Simulation summary

- Si0.5Ge0.5(100) with OH on each dimer's Si and H on its Ge, on alternate sides of the row, reaction Ge-H* + MoOCl4 → Ge-Cl* + MoHOCl3, A = 1.22 nm², P = 10 Pa: transition-state theory on HSE06-D3(BJ)//r2SCAN+rVV10 (remark: r2SCAN+rVV10 missed its lab check on sticking probabilities; an electron probably moves on adsorption; its electronic state is in doubt; one random arrangement of the alloy; with estimated vibrations) log10(net TOF / s⁻¹) at 150 °C, without competing reactions -0.7, log10(net TOF / s⁻¹) at 250 °C, without competing reactions 1.7, log10(net TOF / s⁻¹) at 350 °C, without competing reactions 3.3, log10(net TOF / s⁻¹) at 450 °C, without competing reactions 3.9
- Ru(0001)-(2×2)-O (0.25 ML, hcp sites), reaction [C6H5N]* + Hf(NMe2)4 → NMe2* + [C6H5N]Hf(NMe2)3 (Hf(NMe2)4 = tetrakis(dimethylamido)hafnium) at a full inhibitor layer of aniline (bound by aniline → C6H6N* + ½ H2; 4.0 per nm²), less one molecule per cell,, A = 1.76 nm², P = 10 Pa: transition-state theory on optB88-vdW//r2SCAN+rVV10 (remark: not checked against measurements; the top may be a constrained point on the way into the layer; what leaves is a radical; with estimated vibrations) log10(net TOF / s⁻¹) at 150 °C, without competing reactions -21.4, log10(net TOF / s⁻¹) at 250 °C, without competing reactions -18.3, log10(net TOF / s⁻¹) at 350 °C, without competing reactions -16.2
- a-SiO2 slab with 4.1 surface OH per nm², reaction O-H* + Ru(tmm)(CO)3 → O-Ru(CO)3(tmm·H)* (Ru(tmm)(CO)3 = tricarbonyl(trimethylenemethane)ruthenium) at a full inhibitor layer of (dimethylamino)dimethyl(3,3,3-trifluoropropyl)silane (bound by SiMe2(C2H4CF3)(NMe2) + H* → SiC5H10F3* + C2H7N; 2.1 per nm²), less one molecule per cell,, A = 1.45 nm², P = 10 Pa: transition-state theory on ωB97M-V//r2SCAN+rVV10 (remark: not checked against measurements; one patch of a glass that a learned potential made; the product can fall back, so it assumes a further step that takes 1 s; the slab has a lower form; with estimated vibrations) log10(net TOF / s⁻¹) at 150 °C, without competing reactions -9.5, log10(net TOF / s⁻¹) at 250 °C, without competing reactions -8.1, log10(net TOF / s⁻¹) at 350 °C, without competing reactions -8.5
- bare tungsten(110), reaction [C6H5N]H* + AlEt3 → [C6H5N]AlEt2* + C2H6 (AlEt3 = triethylaluminium) at a full inhibitor layer of aniline (bound by aniline → C6H6N* + ½ H2; 2.7 per nm²), A = 1.48 nm², P = 10 Pa: transition-state theory on optB88-vdW//r2SCAN+rVV10 (remark: not checked against measurements; with estimated vibrations) log10(net TOF / s⁻¹) at 150 °C, without competing reactions -0.7, log10(net TOF / s⁻¹) at 250 °C, without competing reactions -0.5, log10(net TOF / s⁻¹) at 350 °C, without competing reactions -0.9
- hydroxylated (-111) surface of monoclinic HfO2 with terminal and bridging OH coverages of 2.3 and 2.3 nm⁻², respectively, reaction O-H* + MoCl5 → O-MoCl4* + HCl (with that O pulled off the surface), A = 1.31 nm², P = 10 Pa: transition-state theory on HSE06-D3(BJ)//r2SCAN+rVV10 (remark: r2SCAN+rVV10 missed its lab check on sticking probabilities; a lower path may exist; includes a rearrangement of the surface; other bonds change too; with estimated vibrations) log10(net TOF / s⁻¹) at 150 °C, without competing reactions -2.9, log10(net TOF / s⁻¹) at 250 °C, without competing reactions 0.1, log10(net TOF / s⁻¹) at 350 °C, without competing reactions 2.2, log10(net TOF / s⁻¹) at 450 °C, without competing reactions 3.5
- bare copper(111), reaction HfCp(OMe)3 → Hf(C5H5)(OMe)2* + OMe* (HfCp(OMe)3 = (cyclopentadienyl)trimethoxohafnium) at a full inhibitor layer of aniline (bound by aniline → C6H6N* + ½ H2; 5.4 per nm²), A = 1.48 nm², P = 10 Pa: transition-state theory on rev-vdW-DF2//r2SCAN+rVV10 (remark: not checked against measurements; a structure isn't fully relaxed; a surface atom is drawn up, over an unknown barrier; from a constrained structure, not a true saddle; the final products' energy is unknown; with estimated vibrations) log10(net TOF / s⁻¹) at 150 °C, without competing reactions -36.4, log10(net TOF / s⁻¹) at 250 °C, without competing reactions -30.2, log10(net TOF / s⁻¹) at 350 °C, without competing reactions -26.0
- amorphous MoO3 with 4.1 OH/nm² (model of the native oxide on Mo), reaction Ru(tmm)(CO)3 → Ru(tmm)(CO)2* + CO (Ru(tmm)(CO)3 = tricarbonyl(trimethylenemethane)ruthenium) at a full inhibitor layer of butylphosphonic acid (bound by BuPO3H2 + OH* → PC4H10O3* + H2O; 3.4 per nm²), A = 1.46 nm², P = 10 Pa: transition-state theory on optB88-vdW//r2SCAN+rVV10 (remark: not checked against measurements; a structure isn't fully relaxed; from a constrained structure, not a true saddle; one patch of a glass that a learned potential made; with estimated vibrations) log10(net TOF / s⁻¹) at 150 °C, without competing reactions -18.5, log10(net TOF / s⁻¹) at 250 °C, without competing reactions -14.9, log10(net TOF / s⁻¹) at 350 °C, without competing reactions -12.4
- buckled-dimer p(2×2) phase of the clean (100) face of germanium, reaction Ge2H6 → GeH2(GeH3)* + H*, A = 1.28 nm², P = 10 Pa: transition-state theory on HSE06-D3(BJ)//r2SCAN+rVV10 (remark: r2SCAN+rVV10 missed its lab check on sticking probabilities; a lower path may exist; the product can fall back, so it assumes a further step that takes 1 s) log10(net TOF / s⁻¹) at 150 °C, without competing reactions 2.1, log10(net TOF / s⁻¹) at 250 °C, without competing reactions 1.7, log10(net TOF / s⁻¹) at 350 °C, without competing reactions 1.3, log10(net TOF / s⁻¹) at 450 °C, without competing reactions -0.1